* beta-disodium disulfide: PET-OMAD-S (machine-learned potential) energy relative to the P-62m phase -5.88 meV per atom